First-principles data

Ag at the coincidence interface of Cu(111) with Mo(110), one solute atom per 1.11 nm², matched at 10:8 surface cells, rotated by 5.3°, Mo strained by 0.3% and -1.7% | r²SCAN (remark: this method missed its lab check; an idealized interface, with no sites tried inside the Mo; the conductor would break within itself first) | Rice-Wang change in the work of separation per solute atom (negative if embrittling) (solute on the Mo fracture surface): -0.43 eV | change in the work of separation per area (solute on the Mo fracture surface): -0.06 J/m²
Cr at the coincidence interface of Ru(0001) with N-terminated TiN(111), one solute atom per 1.01 nm², matched at 16:13 surface cells, rotated by 13.9°, TiN strained by 0.3% and 0.3% | GGA-PBEsol (remark: the same calculation in r2SCAN missed its lab check; an idealized interface, with no sites tried inside the TiN) | Rice-Wang change in the work of separation per solute atom (negative if embrittling) (solute on the TiN fracture surface): -0.55 eV
substitutional P on the Si site at the CoSi2(111)/3C-SiC(111) coincidence interface (both sides Si-terminated), one solute atom per 1.10 nm², matched at 9:13 surface cells, rotated by 13.9°, SiC strained by 1.5% and 1.5% | GGA-PBEsol (remark: the same calculation in r2SCAN missed its lab check; an idealized interface, with no sites tried inside the SiC; includes a transfer of charge that parted faces wouldn't have) | Rice-Wang change in the work of separation per solute atom (negative if embrittling) (solute on the SiC fracture surface): 0.11 eV
Si-site Ru at the (101) twin boundary in NiSi (MnP structure type), one solute atom per 1.01 nm² | r²SCAN (remark: not checked against measurements; may depend strongly on the coverage; the fracture surfaces are metastable) | Rice-Wang change in the work of separation per solute atom (negative if embrittling) (solute left where the cleavage finds it): 0.43 eV | change in the work of separation per area (solute left where the cleavage finds it): 0.07 J/m² | free-surface segregation energy from a substitutional site in bulk NiSi (negative if bound) (solute left where the cleavage finds it): -0.90 eV